Task: estimate the LDA result for cubic SrZrO3 [Pm-3m] (at 5 GPa) (remark: doubtful).
Answer: directionally averaged hole effective mass (harmonic mean) 1.178 m_e

Task: estimate the PBE result for CsAgF$_2$ [#166] (remark: doubtful).
Answer: directionally averaged hole effective mass (harmonic mean) 2.652 m_e